Calculated properties

triclinic Cu₁₆Al₁₆SnTe₁₅S₁₆ [P1], spin-restricted | B3LYP | volume 24.0 Å³/atom
DyAu2Al2 [P4/nmm], (112) surface | r2SCAN (remark: on (112), next to Al and Dy) | energy of NH3's fragments side by side in r2SCAN -1.86 eV
cubic MgCd₇Te₈ [F4̄3m] | r2SCAN+rVV10 | shear modulus 13 GPa | Young's modulus 37 GPa
rhombohedral In₂(CN₂)₃ [R3̄c] | a calculation of effective masses (r2SCAN on HSE06's structure, without spin-orbit coupling) | distance from the electrons' edge to the other spin's 0.00 eV | electrons' distance to the next band at their edge 1.21 eV | holes' least distance to the next band, among the states near their edge 0.00 eV | hole mass in the lightest direction 2.27 mₑ | hole mass in the heaviest direction 3.40 mₑ | distance from the holes' edge to the other spin's 0.00 eV
monoclinic Co₂NiPt₃ [P2₁/m], (010)-oriented surface | r2SCAN | work function 4.81 eV
triclinic Pb₁₂O₁₇ [P1] | r2SCAN | volume 17.8 Å³/atom
rhombohedral DyCuO₂ [R3̄m] | HSE06 (remark: 4f levels left out) | calculated band gap 3.92 eV
rhombohedral NiPtO₃ [R3̄] | r2SCAN+U | bulk modulus 203 GPa
orthorhombic Y₂CoCuGa₂ [Pmc2₁], (011)-oriented surface | r2SCAN (remark: on the second side of (011), with the saddle 0.58 eV below the gas) | barrier to splitting gaseous N2 in r2SCAN 0.00 eV
orthorhombic Zn₂ScTi₂TaO₁₀ [Pbcm] | r2SCAN | shear modulus 63 GPa | Young's modulus 170 GPa
monoclinic iron antimonate (FeSbO₄) [P2/c], (111̄)-oriented surface | r2SCAN | ionization energy 7.08 eV
orthorhombic Sr₇In₃O₂ [Cmmm] | r2SCAN | shear modulus 27 GPa | Young's modulus 67 GPa
Gd3GeO5N [Cmc21] | r2SCAN | density 7.58 g/cm³ | energy above competing phases 48 meV/atom | cohesive energy 6.42 eV/atom
trigonal HfAl₄C₄ [P3̄m1] | HSE06 | calculated least direct gap 1.38 eV | calculated band gap with spin-orbit coupling 0.48 eV | density 5.30 g/cm³ | energy above competing phases 17 meV/atom
orthorhombic TaCu₆Ga₆ [Immm] | PBEsol | shear modulus 69 GPa | Young's modulus 178 GPa
triclinic Pb₁₇BiTi₆O₃₆ [P1] | HSE06 | calculated band gap 1.68 eV
rhombohedral CsNdS₂ [R3̄m] | HSE06 (remark: 4f levels left out) | calculated least direct gap 3.42 eV | calculated band gap with spin-orbit coupling 2.94 eV
orthorhombic TaIr₂ [Pnma], (210)-oriented surface | r2SCAN | work function 5.04 eV
monoclinic CsRbCu₂TiSnO₆ [P2₁/m], (001)-oriented surface | r2SCAN+rVV10 | semilocal ionisation energy 2.54 eV | semilocal electron affinity 1.09 eV
hexagonal Au₂In₃ [P6₃/mmc] | r2SCAN | formation energy -0.30 eV/atom
tetragonal K₂ReO₄ [I4/mmm] | r2SCAN | bulk modulus 79 GPa
triclinic Al₁₅Sn₈O₂₈(PO₄) [P1], (010)-oriented surface | r2SCAN | surface energy 0.70 J/m2
orthorhombic CaTi₂Ta₄N₁₀ [Amm2] | r2SCAN | formation energy -1.40 eV/atom
orthorhombic Zn₂(N₃)N [Pna2₁] | r2SCAN | volume 12.6 Å³/atom